{"compound": "In2Ga2P3As", "space_group": "R3m", "system": "point defect Ge_{P} (site 1 of 3), x_Ge = 16.7%", "method": "DFT-PBE", "computed energy of the lowest unoccupied state relative to the highest occupied state [eV]": 0.000}
{"compound": "MgCd2ZnCo2O6", "space_group": "Cm", "method": "DFT-PBE", "computed band gap [eV]": 0.00}